Calculated properties

Task: estimate the PBE result for dolomite-type CdMgC<sub>2</sub>O<sub>6</sub> (R-3, rhombohedral) (-0.5% biaxial strain in the (0001) plane).
Answer: strain normal to the (0001) plane 0.554 %

Task: estimate the PBEsol result for monoclinic Pb<sub>2</sub>STe (C2/m, monoclinic) (-1.5% uniaxial strain along [001]) (remark: doubtful: the gap is so narrow that the bands may be inverted).
Answer: mean electron effective mass 0.12 m_e

Q: What does PBEsol give for LuAuSn (F-43m) (at 3 GPa) (remark: without LO-TO splitting)?
A: The highest zone-center phonon frequency is 161 cm-1.

Task: estimate the SevenNet-l3i5 (machine-learned potential) result for half-Heusler FeVSb (on the lattice of NbFeSb).
Answer: lowest optical phonon at the zone centre (negative if imaginary) 138.0 cm⁻¹

Task: estimate the revPBE+D3 result for orthorhombic cadmium zinc telluride CdZn<sub>2</sub>Te<sub>3</sub> (C222<sub>1</sub>, orthorhombic) (+0.75% biaxial strain in the (100) plane).
Answer: volume 31.1 Å³/atom

Task: estimate the rSCAN result for orthorhombic manganese telluride MnTe (Cmcm, orthorhombic).
Answer: density of states within about 0.4 eV of the Fermi level 0.220 states/eV per atom and largest spin moment on one atom 4.084 μB
When MnTe (NiAs type, P63/mmc) is measured, the ordered moment is 5 μB (for Mn).

Task: estimate the r²SCAN+rVV10 result for rhombohedral PbSiCSn (R3m, rhombohedral).
Answer: density of states within about 0.2 eV of the Fermi level 0.338 states/eV per atom and mean Fermi velocity 8.545 10⁵ m/s

Task: estimate the PBE result for hexagonal tantalum niobium carbide TaNbC<sub>2</sub> (P-6m2, hexagonal) (at 5 GPa).
Answer: calculated band gap 0.00 eV